Calculated properties

formula; space group; theory; remark; E_form [eV per atom]
YScCTe; No. 164; vdW-DF; -; -1.0
ZnTl2Cl2; No. 139; DFT (PBEsol); -; -0.4
Ti4Pt4PbSi3; No. 121; PET-OMAD-S (machine-learned potential); -; -0.8
MgY2Ag; No. 99; hybrid DFT (HSE06); doubtful: it includes the strain energy of another functional's geometry; -0.1
BaLa2InN; No. 123; BLYP; doubtful: it includes the strain energy of another functional's geometry; -0.8
RbKAgRhH6; P3m1; r2SCAN+D3(BJ)-ATM+SOC; -; -0.3
ordered Hg0.25Zn0.75Te; No. 160; WC; doubtful: it includes the strain energy of another functional's geometry; -0.3
Sc6YN7; I4/mmm; N12; -; -1.7
Mg3Mn2HgSe6; No. 156; r2SCAN+rVV10; not the ground state; -1.1
Ta5NbC2N4; No. 38; DFT (r2SCAN); -; -1.0
Po3TeCl4; No. 8; r2SCAN+D3(BJ)-ATM; -; -0.5
Ti4Fe; No. 87; r2SCAN-L; -; -0.1
Cd2Hg3S3Se2; No. 44; DFT (PBEsol); -; -0.4
Ta4WMoPt2; No. 38; hybrid DFT (HSE06); doubtful: it includes the strain energy of another functional's geometry; -0.4
Cs2NaAlH6; No. 225; MS-PBEl; -; -0.3
ordered In0.4Ga0.6As; No. 119; DFT (PBEsol); -; -0.2
Ga3AlAs2Bi2; No. 156; hybrid DFT (HSE06); doubtful: it includes the strain energy of another functional's geometry; -0.2
Ag3AuIn8; No. 221; OFR2; doubtful: it includes the strain energy of another functional's geometry; -0.1
HfZrTa2N2; No. 74; r2SCAN+SOC; -; -1.3
Sc2PBi; No. 194; optB88-vdW; -; -1.2
Mg2Zn3S4Se; No. 119; hybrid DFT (HSE06); -; -1.2
AlSi3C3N; No. 6; DFT (PBEsol); -; -0.5
BaAl2Se4; No. 66; MS0; doubtful: it includes the strain energy of another functional's geometry; -1.5
SrInBi; No. 156; PET-OMat-S (machine-learned potential); -; -0.5